Simulation summary

formula, space group, system, method, mean E_B(Hf 4f7/2) with the core hole included [eV], ΔE_B of Hf 4f7/2 (max − min over sites) [eV]
Hf3O4H4, P21/m, element: Hf, "r²SCAN, with a core hole", 16.94, 0.45